Simulation summary

With DFT-r2SCAN, we obtain for TbCuGe [P6_3mc] (remark: metallic, and in good metals electrons carry most of the heat) a bulk over shear modulus of 1.71, a longitudinal sound speed of 4.26 km/s, a transverse sound speed of 2.44 km/s, a mean sound speed of 2.71 km/s, a Debye temperature of 302 K and a minimum lattice thermal conductivity of 0.71 W/(m K).
Calculations on Ti3Co4Al [P4/mmm] with DFT-r2SCAN (remark: metallic, and in good metals electrons carry most of the heat) yield a bulk over shear modulus of 1.66, a longitudinal sound speed of 6.81 km/s, a transverse sound speed of 3.93 km/s, a mean sound speed of 4.37 km/s, a Debye temperature of 555 K and a minimum lattice thermal conductivity of 1.5 W/(m K).
With DFT-r2SCAN, we obtain for MgIrZnSi [P6_3mc] (remark: metallic, and in good metals electrons carry most of the heat) a bulk over shear modulus of 1.80, a longitudinal sound speed of 5.41 km/s, a transverse sound speed of 3.06 km/s, a mean sound speed of 3.40 km/s, a Debye temperature of 407 K and a minimum lattice thermal conductivity of 1.0 W/(m K).
Calculations on TiV2Sn [P42/mmc] with DFT-r2SCAN (remark: metallic, and in good metals electrons carry most of the heat) yield a bulk over shear modulus of 1.97, a longitudinal sound speed of 5.35 km/s, a transverse sound speed of 2.94 km/s, a mean sound speed of 3.28 km/s, a Debye temperature of 382 K and a minimum lattice thermal conductivity of 0.96 W/(m K).
With DFT-r2SCAN, we obtain for Mg8AgZn2 [Immm] (remark: metallic, and in good metals electrons carry most of the heat) a bulk over shear modulus of 2.03, a longitudinal sound speed of 4.95 km/s, a transverse sound speed of 2.70 km/s, a mean sound speed of 3.01 km/s, a Debye temperature of 331 K and a minimum lattice thermal conductivity of 0.79 W/(m K).
Calculations on SrZrTiIr2 [I-4m2] with DFT-r2SCAN (remark: metallic, and in good metals electrons carry most of the heat) yield a bulk over shear modulus of 4.26, a longitudinal sound speed of 4.12 km/s, a transverse sound speed of 1.74 km/s, a mean sound speed of 1.97 km/s, a Debye temperature of 210 K and a minimum lattice thermal conductivity of 0.54 W/(m K).
With DFT-r2SCAN, we obtain for SrPtSnGe2 [I4mm] (remark: metallic, and in good metals electrons carry most of the heat) a bulk over shear modulus of 3.00, a longitudinal sound speed of 3.85 km/s, a transverse sound speed of 1.85 km/s, a mean sound speed of 2.08 km/s, a Debye temperature of 219 K and a minimum lattice thermal conductivity of 0.53 W/(m K).
With DFT-r2SCAN, we obtain for PrC6N9 [Cmcm] a bulk over shear modulus of 2.11, a longitudinal sound speed of 4.67 km/s, a transverse sound speed of 2.52 km/s, a mean sound speed of 2.81 km/s, a Debye temperature of 341 K and a minimum lattice thermal conductivity of 0.90 W/(m K).
Calculations on SrMn2F6 [C2/m] with r2SCAN+U yield a bulk over shear modulus of 2.86, a longitudinal sound speed of 4.56 km/s, a transverse sound speed of 2.22 km/s, a mean sound speed of 2.50 km/s, a Debye temperature of 296 K and a minimum lattice thermal conductivity of 0.80 W/(m K).
With r2SCAN+U, we obtain for Ni9O10 [P-1] a bulk over shear modulus of 1.93, a longitudinal sound speed of 7.06 km/s, a transverse sound speed of 3.91 km/s, a mean sound speed of 4.36 km/s, a Debye temperature of 614 K and a minimum lattice thermal conductivity of 1.9 W/(m K).
Calculations on Co4RhAl5 [P4/mmm] with DFT-r2SCAN (remark: metallic, and in good metals electrons carry most of the heat) yield a bulk over shear modulus of 1.51, a longitudinal sound speed of 7.31 km/s, a transverse sound speed of 4.33 km/s, a mean sound speed of 4.80 km/s, a Debye temperature of 628 K and a minimum lattice thermal conductivity of 1.7 W/(m K).
With DFT-r2SCAN, we obtain for Y3TiNi8 [R3m] (remark: metallic, and in good metals electrons carry most of the heat) a bulk over shear modulus of 2.58, a longitudinal sound speed of 5.27 km/s, a transverse sound speed of 2.67 km/s, a mean sound speed of 2.99 km/s, a Debye temperature of 366 K and a minimum lattice thermal conductivity of 1.0 W/(m K).
With DFT-r2SCAN, we obtain for Mg3HfPt12 [P4/mmm] (remark: metallic, and in good metals electrons carry most of the heat) a bulk over shear modulus of 2.30, a longitudinal sound speed of 4.41 km/s, a transverse sound speed of 2.31 km/s, a mean sound speed of 2.59 km/s, a Debye temperature of 310 K and a minimum lattice thermal conductivity of 0.81 W/(m K).
Calculations on Zn3Mn3O8 [C2/m] with r2SCAN+U yield a bulk over shear modulus of 2.69, a longitudinal sound speed of 6.94 km/s, a transverse sound speed of 3.46 km/s, a mean sound speed of 3.89 km/s, a Debye temperature of 527 K and a minimum lattice thermal conductivity of 1.6 W/(m K).
Calculations on Y4ZnSe2S [P2/m] with DFT-r2SCAN (remark: metallic, and in good metals electrons carry most of the heat) yield a bulk over shear modulus of 1.68, a longitudinal sound speed of 4.99 km/s, a transverse sound speed of 2.87 km/s, a mean sound speed of 3.19 km/s, a Debye temperature of 331 K and a minimum lattice thermal conductivity of 0.73 W/(m K).
With DFT-r2SCAN, we obtain for LaBiCu2O2Se2 [P4mm] a bulk over shear modulus of 2.87, a longitudinal sound speed of 3.92 km/s, a transverse sound speed of 1.91 km/s, a mean sound speed of 2.15 km/s, a Debye temperature of 245 K and a minimum lattice thermal conductivity of 0.63 W/(m K).